First-principles data

Calculations on the open step edge parallel to [11-2] between (111) terraces of cubic cobalt metal (space group No. 225) (unreconstructed, one layer high, from the vicinal (243) surface with terraces 7.3 Å wide, for the Co atom with 11 neighbours within 2.94 Å) with PBEsol yield a displacement u_⊥ from the bulk lattice site (normal to the vicinal plane, positive outwards) of 0.05 angstrom, an average bond length change relative to bulk of -0.3 %, an ε_d − E_F (occupied states only) of -2.26 eV and an on-site magnetic moment m of 1.65 Bohr magnetons.

With PBEsol, we obtain for the open step edge parallel to [11-2] between (111) terraces of nickel disilicide (fluorite structure, unreconstructed, terrace ending in a whole Si-Ni-Si layer, one layer high, from the vicinal (375) surface with terraces 9.5 Å wide, third lowest-energy edge termination in PBEsol at midway chemical potentials, whose least coordinated atom is Ni with 4 neighbours, with 1 fewer Si atom per period than the crystal and its terraces would have, mean over the Ni atoms with 7 neighbours within 2.80 Å) a displacement u_⊥ from the bulk lattice site (normal to the vicinal plane, positive outwards) of -0.05 angstrom, an average bond length change relative to bulk of -0.8 % and an ε_d − E_F (occupied states only) of -3.24 eV.

With r2SCAN, we obtain for the (100) surface of AlP (space group F-43m) (19.2 Å slab, relaxed in the 1×1 cell, cut between atomic planes 1.37 Å apart, with Al outermost on one side and P on the other, on the side cut with Al outermost, for the P atom 1.39 Å below the outermost atom) (remark: may depend on the slab's thickness) a vertical shift from the bulk lattice site (positive towards the vacuum) of 0.01 angstrom, a lateral atomic relaxation from the bulk-truncated position of 0.00 angstrom, a QTAIM atomic charge of -2.12 e, a shortest P-Al interatomic distance of 2.381 angstrom and an on-site magnetic moment m of 0.05 Bohr magnetons.

With r2SCAN, we obtain for hexagonal tungsten monocarbide(01-12) surface (space group No. 187) (WC-type structure, 16.1 Å slab, relaxed in the 1×1 cell, cut between atomic planes 0.41 Å apart, with C outermost on one side and W on the other, on the side cut with C outermost, for the W atom 0.21 Å below the outermost atom) (remark: r2SCAN probably overstates the clean faces' magnetism) a vertical shift from the bulk lattice site (positive towards the vacuum) of -0.07 angstrom, a lateral atomic relaxation from the bulk-truncated position of 1.56 angstrom, a QTAIM atomic charge of 1.71 e, a shortest W-C interatomic distance of 1.895 angstrom and an on-site magnetic moment m of 0.04 Bohr magnetons.